[ωB97M-V/SMD//B3LYP-D4] H3O⁺-assisted hydrolysis of Si(OH)2F–OSiH3 (a cluster mimicking SiO2) at the Si–O bond in water, 1 further explicit water, etchant at 1 mol/L, associative path (remark: this method missed its lab check; a structure keeps a stray imaginary mode; with so few waters the separated reactants lie too high, so the etchant seems too reactive): ΔE(TS2, Si–O cleavage + H transfer) vs. separated reactants = 27.2 kJ mol⁻¹
[r²SCAN+rVV10] perovskite SrTiO3 with 1 Sr replaced by Ba in a supercell of 4 formula units, (111) film clamped to the lattice of SrRuO3, space group Pm, pseudocubic axes a ≤ b ≤ c (remark: not checked against measurements; for one orientation of the dopants): cell length a = 3.916 Å, cell parameter along the b axis = 3.919 Å, unit-cell dimension c = 3.919 Å, formula-unit volume = 60.13 Å3, average cation–anion–cation bond angle between linked octahedra = 175.7 deg, maximum deviation from 90° of the angles between lattice vectors = 0.3 deg
[r²SCAN ΔSCF on r²SCAN+rVV10 geometries] Ir(111) (clean surface), C atom (in C4H10NSi; bonded to 3 H and C; one of 2 alike) of reacted SiH3(NEt2) (split into C4H10NSi (on Ir) and 3 × H (on Ir)), coverage 0.98 × 10¹⁴ cm⁻² (remark: its lab check passed, but had no case like this; other products may be lower; the hole is probably overscreened in this small cell; a charge-transfer final state, so the main line may lie higher): BE(C 1s) relative to the Fermi edge with single-line experimental calibration = 284.59 eV
[HSE06 on r²SCAN geometries] amorphous Ga-Zn-O with Ga:Zn = 1:2, Zn atom (bonded to 4 O at 1.93 to 2.01 Å), defect-free, melt-quenched sample 1 (remark: such values missed their lab check; a learned potential made the glass): ⁶⁷Zn quadrupole coupling C_Q (eQV_zz/h) = 25.4 MHz
[r²SCAN] interstitial H near the interface of SiO2 on Si(001) under 1.5% biaxial tension, d = 0.4 Å from interface 1 into a-SiO2, bonding: 1 Si (q = +1), 1 H (q = -1) (remark: one site in one model; shallow levels aren't counted; includes a wider rearrangement of the stack): stable charge state throughout the Si band gap = 1 e
[PBE0-D3(BJ) on r²SCAN+rVV10 geometries] a-SiCN:H with 39 at.% H (modeled as Si36N22C28H54), reaction Si-C + HCl → Si-Cl + H-C of one molecule with one Si-C bond, scissile bond of 1.92 Å chosen to give a low-energy transition structure, attacked Si center bearing 2 N and 2 C, departing C bearing 1 H and 3 Si, angled 93°, 102° and 146° from that bond (remark: the same calculation in r2SCAN+rVV10 missed its lab check on reaction energies; the glass is a bond-switching model): reaction energy ΔE referenced to the isolated molecule and the bare glass, negative if favorable = -1.17 eV
[LAK on r²SCAN geometries] amorphous phase of In-Ga-Zn-O with 3:1:1 cation stoichiometry, O atom (neighbours Ga at 1.80 Å (which has 4 O), In at 2.06 Å (4 O), Zn at 2.06 Å (5 O); 3.22 Å from the defect) at an O vacancy (charge 0; the missing O was bonded to 3 In and 1 Ga; nearest metals Ga at 1.6 Å, In at 1.8 Å, In at 2.4 Å, In at 2.7 Å and In at 3.4 Å) (remark: such values missed their lab check; a learned potential made the glass): nuclear quadrupole coupling constant C_Q of ¹⁷O = 4.62 MHz, quadrupole asymmetry parameter η = 0.64
[r²SCAN] amorphous indium gallium oxide (In:Ga = 2:1 in atomic ratio) with interstitial hydrogen, average for O sites with 3 Ga nearest neighbors (remark: a learned potential made the glass; not checked against measurements): energy relative to the average O site, charge +1 = 0.31 eV
[harmonic transition-state theory on rev-vdW-DF2] the reaction SiFI2* → SiI2* + F* on Si-terminated NbSi2(10-12) (remark: this method missed its lab check on barriers): log10 of the forward rate constant in s⁻¹ at 200 °C = 6.5, log10 of the forward rate constant in s⁻¹ at 300 °C = 7.6, log10 of the forward rate constant in s⁻¹ at 400 °C = 8.3
[HSE06 on r²SCAN geometries] amorphous phase of In-Ga-Zn-O with 2:3:1 cation stoichiometry, In atom (neighbours O at 2.04, 2.11, 2.14, 2.20 and 2.25 Å; nearest metal Zn at 3.06 Å; 4.73 Å from the defect) at an O vacancy (charge +1; the missing O was bonded to 1 In, 1 Ga and 2 Zn; nearest metals Zn at 1.9 Å, Zn at 1.9 Å, Ga at 2.0 Å, In at 2.4 Å and In at 3.3 Å) (remark: a learned potential made the glass; the structure isn't a minimum in HSE06; this form is never the stable one in HSE06): s-orbital spin population in the atom's PAW sphere = 0.002 electrons, p-electron spin moment of the atom within its PAW sphere = 0.000 electrons, atomic d spin population ρd within the PAW radius = 0.000 electrons
[GGA-PBEsol] W48Si12N40 as a non-crystalline solid, amorphized by a melt-quench cycle (remark: a learned potential made the glass): typical distance from Si to the nearest atom of the same element = 2.85 Å, typical separation between each Si atom and its closest N atom = 1.80 Å, typical separation between each Si atom and its closest W atom = 2.52 Å, typical distance from N to the nearest atom of the same element = 2.64 Å, typical separation between each N atom and its closest W atom = 2.00 Å, typical distance from W to the nearest atom of the same element = 2.68 Å
[optB88-vdW//r²SCAN+rVV10] amorphous Al2O3 with 7.2 OH per nm², methanesulfonic acid adsorbed, 1.11 nm² cell (remark: not checked against measurements; one patch of a glass that a learned potential made; the slab has a lower form): adsorption energy for molecular (undissociated) adsorption, negative if favourable = -1.43 eV
[r²SCAN with HSE06 band edges] beta-Ga2O3 [C2/m], Al on Ga's site, on the 4i site with 4 O neighbours at a mean 1.85 Å, in the growth that favours it most, with chemical potentials relative to the elements of -3.22 eV for Al and -0.17 eV for Ga (remark: not checked against measurements): E_f(q = 0, EF = E_VBM) = 0.15 eV, defect formation enthalpy with the Fermi energy at midgap = 0.15 eV
[B2GP-PLYP-D3(BJ)//ωB97X-D3(BJ)] homolytic cleavage of the Be–Br bond in gaseous BeBr (remark: not checked against measurements): D_0 = 3.25 eV
[scalar-relativistic r²SCAN] neutral Cu atom interacting with a neutral In atom in vacuum, most stable electronic state found: ΔE from the lowest to the next-lowest electronic configuration found at R = 0.45 Å = 0.13 eV, ΔE from the lowest to the next-lowest electronic configuration found at R = 0.8 Å = 0.67 eV, ΔE from the lowest to the next-lowest electronic configuration found at R = 0.9 Å = 0.43 eV, ΔE from the lowest to the next-lowest electronic configuration found at R = 1.1 Å = 0.90 eV, ΔE from the lowest to the next-lowest electronic configuration found at R = 1.2 Å = 0.19 eV, ΔE from the lowest to the next-lowest electronic configuration found at R = 1.3 Å = 0.30 eV
[one-shot HSE06 on r²SCAN+rVV10 orbitals and geometries] freestanding (110)-oriented film of rocksalt MgO (Fm-3m, 10 cation layers thick), 2×2 cell, with 1 × (O replaced by 2 Cl) on each face per 50 Å² cell (remark: this method missed its lab check; the k-mesh can miss a band edge): ionisation potential from the bulk valence band maximum averaged over the two faces = 7.87 eV